formula; symmetry; system; method; remark; result
amorphous In-Ga-Zn oxide (In:Ga:Zn = 3:1:1); -; "In atom (neighbours O at 1.97, 2.04, 2.09 and 2.10 Å; nearest metal In at 3.06 Å; 2.56 Å from the defect) at an O vacancy (charge +1; the missing O was bonded to 4 In; nearest metals In at 2.1 Å, In at 2.2 Å, In at 2.6 Å, In at 2.6 Å and In at 3.7 Å)"; r2SCAN; "a learned potential made the glass; it may ionize in a larger cell; this form is never the stable one in HSE06"; "s-projected atomic spin population (PAW sphere) 0.004 electrons; atomic p spin population (PAW sphere) -0.001 electrons; d component of the site-projected spin magnetisation (PAW sphere) 0.000 electrons"
clean Ru(0001) surface; -; "reaction AlMe2(OiPr) → AlMe(OiPr)* + Me* (AlMe2(OiPr) = isopropoxodimethylaluminium) at a full inhibitor layer of acetylacetone (enol) (bound by Hacac → C5H7O2* + ½ H2; 2.5 per nm²), less one molecule per cell,, 10 Pa gas pressure, 1.57 nm² cell"; transition-state theory on rev-vdW-DF2//r²SCAN+rVV10; "not checked against measurements; other bonds change too; with estimated vibrations"; "log10 of net reaction events per site per second at 150 °C, disregarding competing reactions 4.4; log10 of net reaction events per site per second at 250 °C, disregarding competing reactions 4.3; log10 of net reaction events per site per second at 350 °C, disregarding competing reactions 4.3"
amorphous SiO2 with a surface OH density of 4.1 nm⁻²; -; "O atom (in C8H11O2Si; bonded to C and Si; accepting an H bond from O) of the adsorbed product of the step O-H* + SiPh(OMe)3 → O-SiPh(OMe)2* + MeOH, θ = 0.69 nm⁻²"; r²SCAN+rVV10; "one small patch, and a learned potential made the glass; the surface is metastable, as it has a lower form; the product may have lower forms"; "d(O–C) 1.44 Å; d(O–Si) 1.65 Å; H···A hydrogen-bond length (accepted from O) 1.80 Å; z coordinate relative to the highest non-hydrogen atom of the slab without adsorbate 1.0 Å"
polar orthorhombic HfO2; #29; V(O) defect, charge -1, spin 1/2, on the O site with 4 Hf at a mean 2.18 Å, about C1 symmetry, nucleus: Hf with 7 O at 2.03 to 2.26 Å, 5.86 Å from the atom with the most spin; DD-PBE0 on HSE06 geometries; the electron may be partly the host's own; Voronoi spin population of the atom 0.004 electrons
amorphous Si3N4 with 4.3 NH2 and 4.3 NH per nm²; -; "reaction N-[C3H7Cl2Si]* + MoCl5 → N-MoCl4* + [C3H7Cl2Si]Cl at a full inhibitor layer of trichloro(propyl)silane (bound by Si(nPr)Cl3 + H* → SiC3H7Cl2* + HCl; 2.6 per nm²), 1.16 nm² cell"; HSE06-D3(BJ)//r²SCAN+rVV10; "not checked against measurements; from a constrained structure, not a true saddle; its edge-sharing tetrahedra may be unusually reactive; its electronic state is in doubt; one patch of a glass that a learned potential made; the slab has a lower form"; activation energy from the adsorbed state 3.55 eV
antimony atom replacing tungsten in a free-standing 2H-WS2 monolayer; -; -; HSE06; not checked against measurements; formation energy when neutral (from solid Sb and bcc W) 6.28 eV
wurtzite ZnO with Be on 25% of the cation sites; -; (0001) film at -3% biaxial strain, one quasi-random Zn36Be12O48 cell, single domain; r2SCAN; "the same calculation in r2SCAN+rVV10 missed its lab check; functionals disagree widely"; effective d33 of a film clamped by its substrate, along the film normal 1.70 pm/V
LaPt; Cmcm; r2SCAN structure, axes a < c < b; r2SCAN; -; ballistic conductance per unit area across the (111) plane 0.726 ×10¹⁵ S/m²
a-InGaZnO4 (low density, 5.53 g/cc); -; "Zn atom (bonded to 4 O; 3.29 Å from the defect) at interstitial H (charge +1; as a hydroxyl; nearest metals Ga at 2.3 Å, In at 2.8 Å, In at 2.9 Å, In at 3.2 Å and In at 3.3 Å)"; r2SCAN; "not checked against measurements; a learned potential made the glass; without the cell's charged background, about 0.2 eV higher per unit of positive charge; with the core hole its sign may differ"; "Zn 1s binding energy shift in the initial-state approximation, relative to the Zn mean in the pristine film 0.18 eV; initial-state zinc 1s core-electron binding energy minus that of the same atom without the defect 0.23 eV"
polar orthorhombic (Pca21) Hf0.5Zr0.5O2 with Al on 6.25% of the cation sites and compensating vacancies on 1.56% of the O sites; -; film orientation (001), +2% biaxial strain, single quasi-random Hf15Zr15Al2O63 supercell, lowest unconstrained path located for switching 32 formula units; PBEsol; "not checked against measurements; the path passes a structure below both polar states; its saddle is one of uniform reversal"; ΔEsw (switching barrier) 27.7 meV per formula unit
In-Ga-Zn oxide (amorphous, 1:4:1 metal atomic ratio); -; "O atom (bonded to 3 Ga; 3.03 Å from the defect) at an O vacancy (charge +2; the missing O was bonded to 3 Ga; nearest metals Ga at 1.8 Å, Ga at 2.1 Å, Ga at 2.3 Å, In at 2.8 Å and Ga at 3.3 Å)"; HSE06 on r²SCAN geometries; "such values missed their lab check; a learned potential made the glass; includes a lasting rearrangement of the glass"; ¹⁷O quadrupolar coupling constant C_Q -5.13 MHz
the reaction Rh(EtCp)(cod)* → Rh(cyclo[C(CHCH3)CHCHCHCH])(cod)* + H* on Rh(111) precovered with 1.3 (EtCp) per nm²; -; 1.57 nm² cell, cod: 1,5-cyclooctadiene; harmonic transition-state theory on optB88-vdW//rev-vdW-DF2; "the same calculation in rev-vdW-DF2 missed its lab check on clean surfaces' barriers; may be too fast, as any rise to the separated fragments isn't counted"; "log10 kf(200 °C) in s⁻¹ 8.0; log10 kf(300 °C) in s⁻¹ 8.9; log10 kf(400 °C) in s⁻¹ 9.5"